Calculated properties

We ran SevenNet-l3i5 (machine-learned potential) on ordered ScSi0.25Ge0.75 [Cm, #8] and found that its mean atomic volume is 19 Å3/atom.
We ran PBEsol on Te2SeSO8 [Cm, #8] (-0.5% uniaxial strain along [010]) (remark: doubtful) and found that its hole eff. mass (directional harmonic avg.) is 2.632 mₑ.